Compound & Space group & Case & Method & Scalar surface stress ½ Tr f (positive if tensile) [N/m] \\
\hline
Ba$_{2}$Bi$_{2}$O$_{5}$ (100) surface & P2$_{1}$/c & terminated by half a plane of O, with Bi beneath & r²SCAN & -0.2 \\